First-principles data

In-Zn-O in the amorphous phase (In:Zn at. ratio 1:3), O atom (bonded to 2 In and 2 Zn; 3.19 Å from the defect) at two interstitial H from a split H2 (charge 0; as one H on metal and a hydroxyl; the metals nearest to either H are Zn at 1.6 Å, Zn at 2.3 Å, Zn at 2.4 Å, Zn at 2.4 Å and Zn at 2.6 Å)
functional: LAK on r2SCAN geometries
remark: such values missed their lab check; a learned potential made the glass
electric quadrupole coupling constant C_Q of the O-17 nucleus: 1.38 MHz

H-terminated Si(100)-(2×1) (one H per dimer atom), band of the Si-H stretch of SiH bonded to three Si (4 modes per cell) at the reacting site before the step Si-H* + Mo(NtBu)2(NMe2)2 → Si-Mo(NtBu)2(NMe2)* + HNMe2, 1.2 nm² cell
functional: DFT-PBEsol
remark: not checked against measurements; rough, from few k-points
in-plane IR intensity per cell (x + y): 75 km/mol

PtAl₂ intermetallic (space group No. 225), S bound to the Pt vacancy, S next to 8 Al
functional: DFT (r2SCAN)
nearest S–Al separation: 2.69 Å
S offset from the closest perfect-lattice Pt position (a vacancy): 0.00 Å

amorphous Ga-Zn oxide (Ga:Zn = 1:1), O atom (bonded to 1 Ga and 2 Zn; 3.52 Å from the defect) at an O vacancy (charge 0; the missing O was bonded to 2 Ga and 1 Zn; nearest metals Ga at 1.4 Å, Zn at 1.9 Å, Ga at 2.0 Å, Ga at 3.3 Å and Ga at 3.4 Å)
functional: DFT (r2SCAN)
remark: not checked against measurements; a learned potential made the glass; with the core hole its sign may differ
O 1s binding energy shift in the initial-state approximation, relative to the O mean in the pristine film: -0.40 eV
initial-state ΔBE(O 1s) vs. the same atom without the defect: -0.27 eV

surface-fluorinated rutile-type SnO₂(110) with an areal F density of 9.3 nm⁻², reaction Sn* + 4 F* + Hacnac(g) → Sn vacancy + SnF3(acnac)(g) + HF(g) (acnac = 4-iminopent-2-en-2-olate) at a top Sn atom (originally bonded to 5 O and 1 F), 1.29 nm² cell
functional: RPBE//r2SCAN+rVV10
remark: r2SCAN+rVV10 missed its lab check on which materials etch; sensitive to the slab's thickness
total reaction energy per atom removed: 2.37 eV

In-Zn-O in the amorphous phase (In:Zn at. ratio 2:1), O atom (bonded to 4 In; to 3 In without the defect; 3.73 Å from the defect) at interstitial H (charge -1; as H on metal; nearest metals In at 1.8 Å, In at 1.9 Å, Zn at 2.6 Å, In at 3.2 Å and Zn at 3.5 Å)
functional: LAK on r2SCAN geometries
remark: such values missed their lab check; a learned potential made the glass; usually not the lowest form at this charge
electric quadrupole coupling constant C_Q of the O-17 nucleus: 2.67 MHz

reaction Ru(EtCp)(dmpd)* → Ru(EtCp)* + dmpd* on Ru(10-15) precovered with 5.9 O per nm², 1.69 nm² cell, dmpd: 2,4-dimethylpentadienyl
functional: r2SCAN+rVV10//rev-vdW-DF2
remark: the same calculation in rev-vdW-DF2 missed its lab check on clean surfaces' barriers; the barrier may be far too high, as the path may not begin at the reactant's lowest pose; the layer rearranges into a higher form than its reference, and a lower one may exist; the search may have missed a lower arrangement of the layer
ETS − E(gas-phase reactant): -2.59 eV

ZrSSe stacked AbC BaC on a PtSe₂ layer, its S side down and Se side up (S-Zr-Se), sites lettered from the bottom, anions in capitals, strained to a common lattice
functional: HSE06 on r2SCAN+rVV10 geometries
remark: not checked against measurements
computed band gap Eg: 1.09 eV

AuAl2 (space group Fm-3m), He migration by the interstitial mechanism, on the way He takes a site of Al and pushes that atom out
functional: PBEsol on rescaled r2SCAN geometries
remark: not checked against measurements
migration barrier for 3D diffusion without ZPE correction: 2.36 eV
energy barrier to diffusion in 3D with zero-point vibrational energy from r2SCAN: 2.33 eV

a shorted capacitor of wurtzite Al0.67Sc0.33N (0001) between Ti-ended TiN(111) electrodes, 8 cation planes thick, ordered alloy with zigzag chains of the rarer cation, rock-salt TiN strained to fit the film, abrupt single-domain model, with Al in place of all the outermost cations at its top interface, polarized away from the top interface, planes counted from the interface that the polarization points away from
functional: r2SCAN+rVV10
remark: not checked against measurements; the electrode is strained by up to 5.6%
out-of-plane polar offset Δz(cation–anion) at cation plane 1: 0.54 Å
out-of-plane polar offset Δz(cation–anion) at cation plane 2: 0.53 Å
out-of-plane polar offset Δz(cation–anion) at cation plane 3: 0.55 Å
out-of-plane polar offset Δz(cation–anion) at cation plane 4: 0.54 Å
out-of-plane polar offset Δz(cation–anion) at cation plane 5: 0.54 Å
out-of-plane polar offset Δz(cation–anion) at cation plane 6: 0.54 Å

a Ga vacancy with added 2 H near the interface of Al2O3 on As-terminated In0.5Ga0.5As(001), 5.4 Å into the In0.5Ga0.5As from interface 1, the upper As-terminated (001) face of In0.5Ga0.5As against Al2O3
functional: hybrid DFT (HSE06)
remark: one site in one model
total spin moment in charge state +1: 0.00 μ_B

the gas-phase protolysis NiCp2 + CH3C(O)OH → Ni(CH3C(O)O)Cp + CpH
functional: transition-state theory with Eckart tunneling on ωB97M-V//ωB97X-D3(BJ)
remark: this method missed its lab check on rates
base-10 logarithm of the high-pressure-limit probability of reaction per collision at 100 °C: -13.9
base-10 logarithm of the high-pressure-limit probability of reaction per collision at 200 °C: -12.0
base-10 logarithm of the high-pressure-limit probability of reaction per collision at 300 °C: -10.7
base-10 logarithm of the high-pressure-limit probability of reaction per collision at 400 °C: -9.8

wurtzite ZnO co-doped with Na (16.7% of cation sites) and In (16.7% of cation sites), stress-free, one quasi-random Zn32Na8In8O48 cell
functional: DFT (r2SCAN)
remark: not checked against measurements; the gap is narrow, which makes responses unsure
longitudinal acoustic velocity along c (open circuit): 5.36 km/s

In-Ga-O in the amorphous phase (In:Ga at. ratio 1:5), O atom (bonded to 1 In and 2 Ga; 3.91 Å from the defect) at an O vacancy (charge +2; the missing O was bonded to 3 Ga; nearest metals Ga at 2.1 Å, Ga at 2.3 Å, Ga at 2.7 Å, Ga at 2.7 Å and Ga at 3.8 Å)
functional: DFT (r2SCAN)
remark: not checked against measurements; a learned potential made the glass; without the cell's charged background, about 0.2 eV higher per unit of positive charge; with the core hole its sign may differ
O 1s binding energy shift in the initial-state approximation, relative to the O mean in the pristine film: -0.04 eV
initial-state ΔBE(O 1s) vs. the same atom without the defect: 0.53 eV

In-Ga-Zn oxide (amorphous, 1:1:2 metal atomic ratio), O atom (neighbours Ga at 1.82 Å (which has 4 O), Ga at 1.91 Å (4 O), Zn at 1.99 Å (4 O); 3.55 Å from the defect) at interstitial H (charge -1; as H on metal; nearest metals Ga at 1.7 Å, In at 1.9 Å, Zn at 2.8 Å, Zn at 2.9 Å and Zn at 3.2 Å)
functional: LAK on r2SCAN geometries
remark: such values missed their lab check; a learned potential made the glass; usually not the lowest form at this charge
electric quadrupole coupling constant C_Q of the O-17 nucleus: 4.36 MHz
electric-field-gradient (EFG) asymmetry η: 0.54

V_O–H complex near the a-HfO₂/1L-MoS₂ interface, 1.1 Å into the amorphous HfO2 from interface 1
functional: HSE06+D3(BJ)
remark: one site in one model; its depth differs with its charge
total spin moment in charge state -1: 2 μ_B
shortest bond length of the H atom, to Mo, charge state -1: 1.982 Å
IAO atomic charge of H for the defect in charge state -1: -0.18 e
maximum Hirshfeld spin moment on a single atom (Mo), charge state -1: 0.69 μ_B

α-TeO₂, Gd_{Te} center
functional: r2SCAN with HSE06 band edges
remark: the host's gap may be too narrow; the carriers probably lie mostly on the host's atoms; this method missed its lab check; 4f levels left out
transition level ε(2+/+) measured from the VBM: 0.78 eV
transition level ε(2+/+) measured down from the CBM: 3.38 eV
transition level ε(+/-) measured from the VBM: 1.00 eV
transition level ε(+/-) measured down from the CBM: 3.16 eV

Ir(111) with no preadsorbed species, band of the rock of CH3 bonded to C (mixed with the twist of CH2 bonded to C and Ir; the highest in wavenumber of 3 such; 2 modes per cell) at the reacting site after the step ZnEt* → Zn* + Et* (earlier: ZnEt2 dissociates at its bond to Et), 1.0 nm² cell
functional: rev-vdW-DF2
remark: not checked against measurements; the product may have lower forms
out-of-plane IR intensity per cell: 0.0 km/mol

a shorted capacitor of wurtzite Ga0.67Sc0.33N (0001) between V-ended VN(111) electrodes, 8 cation planes thick, ordered alloy with zigzag chains of the rarer cation, rock-salt VN strained to fit the film, single domain
functional: r2SCAN+rVV10
remark: not checked against measurements; an interface reacted; rough, as the potential in the film isn't linear
electric field in the film perpendicular to the interfaces (positive in the polarisation direction): 0.3 MV/cm

ruthenium silicide Ru₂Si (space group No. 62), unsupported Ø 0.58 nm nanowire with [001] axial orientation, made, 15 atoms per repeat, as Ru10Si5, 300 K, current along the wire
functional: DFT (r2SCAN)
remark: not checked against measurements; partly reconstructed from the ideal cut; magnetic here, unlike the bulk, perhaps spuriously; functionals differ widely on its moments
Sharvin conductance at a Fermi-level offset of -0.2 eV: 1.64 G₀
Sharvin conductance at a Fermi-level offset of -0.1 eV: 0.559 G₀
Sharvin conductance at a Fermi-level offset of +0.1 eV: 0.536 G₀
Sharvin conductance at a Fermi-level offset of +0.2 eV: 0.796 G₀

AlH(CH₃)₂ adsorbed on (110)-oriented NiAl with Al/Ni termination after predeposition of 22.4 Ni atoms/nm², 0.94 nm² cell
functional: RPBE//rev-vdW-DF2
remark: the same calculation in rev-vdW-DF2 missed its lab check on clean surfaces; the surface itself rearranges; the program warned about an electronic state; the layer rearranges into a higher form than its reference, and a lower one may exist; an adsorbed state may be short-lived; it may split as it lands
adsorption energy (negative values indicate binding): -2.56 eV
ΔE_ads relative to the clean surface (positive = weaker adsorption): -1.49 eV

amorphous In-Ga-Zn oxide (In:Ga:Zn = 1:3:2), Ga atom (bonded to 4 O; 3.09 Å from the defect) at an O vacancy with one H 2.1 Å away (charge -1; as H on metal; the missing O was bonded to 1 In, 1 Ga and 1 Zn; the metals nearest to the vacant site are Zn at 1.5 Å, Ga at 1.6 Å, In at 2.4 Å, Ga at 3.1 Å and Zn at 3.3 Å)
functional: DFT (r2SCAN)
remark: not checked against measurements; a learned potential made the glass; the structure isn't a minimum in HSE06; metals trap two of the electrons, and in HSE06 such forms are almost never as stable as charge +1; without the cell's charged background, about 0.2 eV higher per unit of positive charge; with the core hole its sign may differ
Ga 1s binding energy shift in the initial-state approximation, relative to the Ga mean in the pristine film: 0.27 eV
initial-state ΔBE(Ga 1s) vs. the same atom without the defect: 0.10 eV

clean Si₀.₅Ge₀.₅(100)-p(2×2) with buckled dimers, F atom (in BF2; bonded to B; one of 2 alike) of reacted BF3 (split into BF2 (on Ge) and F (on Si)), coverage 0.82 per nm²
functional: PBEsol ΔSCF on r2SCAN+rVV10 geometries
remark: its lab check passed, but had no case like this; one random arrangement of the alloy; other products may be lower
F 1s binding energy (referenced to the vacuum level of the adsorbate-free surface, calibrated to one measured line): 692.00 eV

Si₄₂C₁₀O₆₄ model of amorphous silicon oxycarbide containing 9 at.% carbon and no hydrogen, reaction Si-C + H2S → Si-SH + H-C of one molecule with one Si-C bond, at one 2.05 Å bond picked for a low transition state, with the attacked Si bonded to 2 O and 2 C, and the leaving C to 4 Si at angles of 100°, 101° and 113° to the bond
functional: r2SCAN+rVV10
remark: this method missed its lab check on reaction energies; the glass is a bond-switching model
reaction energy relative to the gas-phase molecule and the pristine glass (negative = exothermic): 0.12 eV